First-principles data

With DFT-HSE06, we obtain for a manganese dopant on a zinc site in wurtzite zinc(II) oxide (total spin moment of 3 μB in the +2 charge state and 4 μB in the +1 charge state) (remark: from an extrapolated curve; such values missed their lab check) a reorganization energy in charge state +2, from the optimized geometry of charge state +1 of 0.97 eV and a Huang–Rhys factor for lattice relaxation after the charge-state change +1 → +2, evaluated in charge state +2 of 19. With DFT-HSE06, we obtain for a zirconium dopant on a lanthanum site in hexagonal lanthanum(III) oxide (#164) (overall spin moment 0 μB when the defect charge is +1, 1 μB when it is 0, metastable arrangement when it is +1) (remark: from an extrapolated curve; such values missed their lab check) a reorganization energy in charge state 0, from the optimized geometry of charge state +1 of 0.98 eV and a Huang–Rhys factor for lattice relaxation after the charge-state change +1 → 0, evaluated in charge state 0 of 30. Calculations on an oxygen vacancy defect in hafnium zirconate (#7) (O position, neighbour shell 2 Hf + 2 Zr averaging 2.19 Å, spin moment 0 μB at q = 0, 1 μB at q = -1, metastable at q = 0) with DFT-r2SCAN (remark: from an extrapolated curve; such values missed their lab check) yield a reorganization energy in charge state -1, from the optimized geometry of charge state 0 of 0.67 eV and a Huang–Rhys factor for lattice relaxation after the charge-state change 0 → -1, evaluated in charge state -1 of 17. With DFT-HSE06, we obtain for silver in an interstitial position in alpha-quartz silicon dioxide (#154) (overall spin moment 1 μB when the defect charge is 0, 0 μB when it is -1, metastable arrangement when it is -1) (remark: one charge is never the lowest (negative U); such values missed their lab check) a reorganization energy in charge state 0, from the optimized geometry of charge state -1 of 1.35 eV, a Huang–Rhys factor for lattice relaxation after the charge-state change -1 → 0, evaluated in charge state 0 of 34, an effective vibrational quantum ħΩ at charge 0 along the generalized coordinate Q between charge states 0 and -1 of 32 meV, a reorganization energy in charge state -1, from the optimized geometry of charge state 0 of 1.39 eV, a Huang–Rhys factor for lattice relaxation after the charge-state change 0 → -1, evaluated in charge state -1 of 32 and an effective vibrational quantum ħΩ at charge -1 along the generalized coordinate Q between charge states 0 and -1 of 36 meV. Calculations on hydrogen in an interstitial position adjacent to a lanthanum dopant on a hafnium site in baddeleyite-type hafnium dioxide (total spin moment of 0 μB in the 0 charge state and 1 μB in the -1 charge state) with DFT-r2SCAN (remark: one charge is never the lowest (negative U); one charge would lose its carrier to a band; such values missed their lab check) yield a reorganization energy in charge state 0, from the optimized geometry of charge state -1 of 0.80 eV, a Huang–Rhys factor for lattice relaxation after the charge-state change -1 → 0, evaluated in charge state 0 of 19, an effective vibrational quantum ħΩ at charge 0 along the generalized coordinate Q between charge states 0 and -1 of 34 meV and an effective vibrational quantum ħΩ at charge -1 along the generalized coordinate Q between charge states 0 and -1 of 24 meV. Calculations on a rhodium dopant on a silicon site in 4H-carborundum (hexagonal Si site, spin moment 0 μB in charge state +1 and 1 μB in charge state 0) with HISS (remark: such values missed their lab check) yield a reorganization energy in charge state +1, from the optimized geometry of charge state 0 of 0.36 eV, a Huang–Rhys factor for lattice relaxation after the charge-state change 0 → +1, evaluated in charge state +1 of 5.0, an effective vibrational quantum ħΩ at charge +1 along the generalized coordinate Q between charge states +1 and 0 of 62 meV, a reorganization energy in charge state 0, from the optimized geometry of charge state +1 of 0.37 eV, a Huang–Rhys factor for lattice relaxation after the charge-state change +1 → 0, evaluated in charge state 0 of 5.1 and an effective vibrational quantum ħΩ at charge 0 along the generalized coordinate Q between charge states +1 and 0 of 64 meV. With HISS, we obtain for hydrogen in an interstitial position adjacent to a phosphorus dopant on a silicon site in β-trisilicon tetranitride (overall spin moment 0 μB when the defect charge is +2, 1 μB when it is +1, metastable arrangement when it is +2) (remark: a lower electronic state was found; it has rearranged away from the named sites; one charge is never the lowest (negative U); the pair isn't bound at some charges; from an extrapolated curve; such values missed their lab check) a reorganization energy in charge state +1, from the optimized geometry of charge state +2 of 2.99 eV. With HISS, we obtain for Li on Ga's site in wurtzite GaN (P63mc) (net spin 1 μB at charge -1 and 0 μB at charge -2) (remark: such values missed their lab check) a reorganization energy in charge state -1, from the optimized geometry of charge state -2 of 0.83 eV, a Huang–Rhys factor for lattice relaxation after the charge-state change -2 → -1, evaluated in charge state -1 of 19, an effective vibrational quantum ħΩ at charge -1 along the generalized coordinate Q between charge states -1 and -2 of 39 meV, a reorganization energy in charge state -2, from the optimized geometry of charge state -1 of 0.92 eV, a Huang–Rhys factor for lattice relaxation after the charge-state change -1 → -2, evaluated in charge state -2 of 19 and an effective vibrational quantum ħΩ at charge -2 along the generalized coordinate Q between charge states -1 and -2 of 45 meV. With DFT-HSE06, we obtain for a cobalt substitutional in diamond-cubic germanium (#227) (total spin moment of 1 μB in the 0 charge state and 2 μB in the -1 charge state) (remark: may be a broken-symmetry spin state; depends on the cell's size; such values missed their lab check) a reorganization energy in charge state 0, from the optimized geometry of charge state -1 of 0.03 eV, a Huang–Rhys factor for lattice relaxation after the charge-state change -1 → 0, evaluated in charge state 0 of 3.1, an effective vibrational quantum ħΩ at charge 0 along the generalized coordinate Q between charge states 0 and -1 of 8 meV, a reorganization energy in charge state -1, from the optimized geometry of charge state 0 of 0.03 eV, a Huang–Rhys factor for lattice relaxation after the charge-state change 0 → -1, evaluated in charge state -1 of 3.4 and an effective vibrational quantum ħΩ at charge -1 along the generalized coordinate Q between charge states 0 and -1 of 10 meV. With DD-r2SCAN, we obtain for Be on C's site in C (Fd-3m) (net spin 2 μB at charge 0 and 1 μB at charge -1) (remark: the spin is unsure; such values missed their lab check) a reorganization energy in charge state 0, from the optimized geometry of charge state -1 of 0.28 eV, a Huang–Rhys factor for lattice relaxation after the charge-state change -1 → 0, evaluated in charge state 0 of 2.6, an effective vibrational quantum ħΩ at charge 0 along the generalized coordinate Q between charge states 0 and -1 of 106 meV, a reorganization energy in charge state -1, from the optimized geometry of charge state 0 of 0.26 eV, a Huang–Rhys factor for lattice relaxation after the charge-state change 0 → -1, evaluated in charge state -1 of 2.1 and an effective vibrational quantum ħΩ at charge -1 along the generalized coordinate Q between charge states 0 and -1 of 123 meV. Calculations on a vacancy of Si next to interstitial Li in diamond cubic Si (Fd-3m) (net spin 2 μB at charge -1 and 1 μB at charge -2) with DD-r2SCAN (remark: the spin is unsure; such values missed their lab check) yield a reorganization energy in charge state -1, from the optimized geometry of charge state -2 of 0.16 eV, a Huang–Rhys factor for lattice relaxation after the charge-state change -2 → -1, evaluated in charge state -1 of 7.3, an effective vibrational quantum ħΩ at charge -1 along the generalized coordinate Q between charge states -1 and -2 of 22 meV, a reorganization energy in charge state -2, from the optimized geometry of charge state -1 of 0.17 eV, a Huang–Rhys factor for lattice relaxation after the charge-state change -1 → -2, evaluated in charge state -2 of 7.1 and an effective vibrational quantum ħΩ at charge -2 along the generalized coordinate Q between charge states -1 and -2 of 24 meV. With DD-r2SCAN, we obtain for Te on O's site in monoclinic ZrO2 (P21/c) (on the O site with 3 Zr neighbours at a mean 2.09 Å, net spin 1 μB at charge +3 and 0 μB at charge +2, in a metastable form at charge +3) (remark: it has rearranged away from the named sites; one charge is never the lowest (negative U); such values missed their lab check) a reorganization energy in charge state +3, from the optimized geometry of charge state +2 of 0.91 eV, a Huang–Rhys factor for lattice relaxation after the charge-state change +2 → +3, evaluated in charge state +3 of 22, an effective vibrational quantum ħΩ at charge +3 along the generalized coordinate Q between charge states +3 and +2 of 34 meV, a reorganization energy in charge state +2, from the optimized geometry of charge state +3 of 0.99 eV, a Huang–Rhys factor for lattice relaxation after the charge-state change +3 → +2, evaluated in charge state +2 of 24 and an effective vibrational quantum ħΩ at charge +2 along the generalized coordinate Q between charge states +3 and +2 of 35 meV. With DD-r2SCAN, we obtain for a vacancy of Ga in zinc-blende GaAs (F-43m) (net spin 2 μB at charge -1 and 1 μB at charge -2) (remark: from an extrapolated curve; such values missed their lab check) a reorganization energy in charge state -1, from the optimized geometry of charge state -2 of 0.12 eV and a Huang–Rhys factor for lattice relaxation after the charge-state change -2 → -1, evaluated in charge state -1 of 12. Calculations on a silicon vacancy defect adjacent to a boron dopant on a germanium site in zinc-blende GeSi (chemically ordered alloy, total spin moment of 0 μ_B in the +1 charge state and 1 μ_B in the 0 charge state) with DD-r2SCAN (remark: such values missed their lab check) yield a reorganization energy in charge state +1, from the optimized geometry of charge state 0 of 0.11 eV, a Huang–Rhys factor for lattice relaxation after the charge-state change 0 → +1, evaluated in charge state +1 of 11, an effective vibrational quantum ħΩ at charge +1 along the generalized coordinate Q between charge states +1 and 0 of 10 meV, a reorganization energy in charge state 0, from the optimized geometry of charge state +1 of 0.09 eV, a Huang–Rhys factor for lattice relaxation after the charge-state change +1 → 0, evaluated in charge state 0 of 9.5 and an effective vibrational quantum ħΩ at charge 0 along the generalized coordinate Q between charge states +1 and 0 of 10 meV. Calculations on a zinc dopant on a silicon site in sinoite (disilicon dinitride oxide) (overall spin moment 3 μB when the defect charge is +1, 2 μB when it is 0, metastable arrangement when it is 0) with HISS (remark: the spin is unsure; such values missed their lab check) yield a reorganization energy in charge state +1, from the optimized geometry of charge state 0 of 1.01 eV, a Huang–Rhys factor for lattice relaxation after the charge-state change 0 → +1, evaluated in charge state +1 of 15, an effective vibrational quantum ħΩ at charge +1 along the generalized coordinate Q between charge states +1 and 0 of 60 meV, a reorganization energy in charge state 0, from the optimized geometry of charge state +1 of 1.08 eV, a Huang–Rhys factor for lattice relaxation after the charge-state change +1 → 0, evaluated in charge state 0 of 14 and an effective vibrational quantum ħΩ at charge 0 along the generalized coordinate Q between charge states +1 and 0 of 68 meV. With HISS, we obtain for nitrogen in an interstitial position in beta-gallia (#12) (overall spin moment 1 μB when the defect charge is 0, 0 μB when it is -1, metastable arrangement when it is 0) (remark: such values missed their lab check) a reorganization energy in charge state 0, from the optimized geometry of charge state -1 of 1.60 eV, a Huang–Rhys factor for lattice relaxation after the charge-state change -1 → 0, evaluated in charge state 0 of 40, an effective vibrational quantum ħΩ at charge 0 along the generalized coordinate Q between charge states 0 and -1 of 36 meV, a reorganization energy in charge state -1, from the optimized geometry of charge state 0 of 1.90 eV, a Huang–Rhys factor for lattice relaxation after the charge-state change 0 → -1, evaluated in charge state -1 of 39 and an effective vibrational quantum ħΩ at charge -1 along the generalized coordinate Q between charge states 0 and -1 of 45 meV. With DFT-HSE06, we obtain for a bismuth dopant on an indium site in bixbyite indium sesquioxide (#206) (6-fold O-coordinated In site, mean distance 2.19 Å, total magnetic moment 0 μB for q = +2 and 1 μB for q = +1, metastable configuration for q = +2) (remark: from an extrapolated curve; such values missed their lab check) a reorganization energy in charge state +1, from the optimized geometry of charge state +2 of 0.88 eV and a Huang–Rhys factor for lattice relaxation after the charge-state change +2 → +1, evaluated in charge state +1 of 17. With HISS, we obtain for a vacancy of N in wurtzite AlN (P63mc) (net spin 0 μB at charge +1 and 1 μB at charge 0) (remark: such values missed their lab check) a reorganization energy in charge state +1, from the optimized geometry of charge state 0 of 1.04 eV, a Huang–Rhys factor for lattice relaxation after the charge-state change 0 → +1, evaluated in charge state +1 of 20, an effective vibrational quantum ħΩ at charge +1 along the generalized coordinate Q between charge states +1 and 0 of 47 meV, a reorganization energy in charge state 0, from the optimized geometry of charge state +1 of 1.01 eV, a Huang–Rhys factor for lattice relaxation after the charge-state change +1 → 0, evaluated in charge state 0 of 19 and an effective vibrational quantum ħΩ at charge 0 along the generalized coordinate Q between charge states +1 and 0 of 48 meV. With DD-r2SCAN, we obtain for cobalt in an interstitial position in sapphire (aluminium oxide) (total spin moment of 0 μB in the -1 charge state and 1 μB in the -2 charge state) (remark: a lower electronic state was found; from an extrapolated curve; such values missed their lab check) a reorganization energy in charge state -2, from the optimized geometry of charge state -1 of 3.30 eV.